revPBE predicts that monoclinic TiSiGe (001) in P2/c (4.2-Å-thick slab) (remark: doubtful: it includes the strain energy of another functional's geometry) has a surface energy of 1.6 J/m².
DFT (PBEsol) predicts that orthorhombic In<sub>2</sub>AlP<sub>2</sub>Sb (010) in Imm2 (6.3-Å-thick slab) has a work function Φ of 4.6 eV.
PBE+D3(BJ) gives beta-cristobalite SiO<sub>2</sub> (110) in I-42d (7.1-Å-thick slab) a CBM depth below vacuum of 4.5 eV. Experimentally, SiO2 (amorphous) has an electron affinity of 0.9 eV (300 K, approximate).
DFT-LDA gives a tungsten-for-tantalum substitution (W<sub>Ta</sub>) in trigonal ZrTiTaN<sub>3</sub> in P3m1 (site fraction 1/4) a DOS near E<sub>F</sub> (about ±0.4 eV) of 0.371 states/eV per atom.
DFT (PBE) gives a silver-for-platinum substitution (Ag<sub>Pt</sub>) in L12 PtNi<sub>3</sub> (25% Ag-doped) a DOS near E<sub>F</sub> (about ±0.4 eV) of 1.456 states/eV per atom, a spin polarization ratio near the Fermi energy of -61.15 %, a net spin magnetic moment per cell of 9.434 μ_B and a largest atomic spin magnetic moment of 0.728 μ_B.
DFT (PBEsol) predicts that orthorhombic TiGeO<sub>4</sub> (010) in Cmmm (16.1-Å-thick slab) has a CBM depth below vacuum of 6.6 eV.
DFT (r2SCAN) gives a neutral O vacancy in spinel Zn2SnO4 in Fd-3m (28-atom cell, from the pure elements) an energy of formation of 3.0 eV.
PBE+D3 predicts that a neutral As vacancy in zinc-blende GaAs in F-43m (32-atom cell, Ga-rich) (remark: doubtful: it includes the strain energy of another functional's geometry) has an energy of formation of 2.6 eV.